Al2Ga5Zn4(001) surface (C2/m, monoclinic), slab thickness = 12.1 Å by N12 (remark: doubtful: it includes the strain energy of another functional's geometry) → surface energy γ 0.88 J/m²
cubic cuprous nitride, As replacing Cu, dopant: As, 16.7% by DFT (PBEsol) → theoretical energy gap between occupied and unoccupied states 0.000 eV
Sc6GeAs2Te3 (P-1) by optB88-vdW → near-Fermi-level density of states (DOS, window half-width ≈ 0.4 eV) 0.412 states/eV per atom
Zn2IrSr (P6_3/mmc, hexagonal) by DFT (r2SCAN) → near-Fermi-level density of states (DOS, window half-width ≈ 0.2 eV) 0.529 states/eV per atom